| Compound | Space group | Functional | Calculated energy band gap [eV] |
|---|---|---|---|
| AlLaF6 | #166 | r2SCAN0 | 10.25 |